Computed values

Task: estimate the r2SCAN result for orthorhombic Na2CuAs in Cmcm.
Answer: highest phonon frequency 306 cm-1, highest longitudinal phonon frequency at gamma 306 cm-1, mean phonon frequency 144 cm-1, Debye temperature of the mean phonon frequency 277 K, widest phonon gap 19 cm-1 and zero point energy 26.8 meV/atom

Task: estimate the r2SCAN result for monoclinic Zn2GeSiN4 in P21.
Answer: highest phonon frequency 951 cm-1, highest longitudinal phonon frequency at gamma 951 cm-1, mean phonon frequency 457 cm-1, Debye temperature of the mean phonon frequency 877 K, widest phonon gap 11 cm-1 and zero point energy 85.0 meV/atom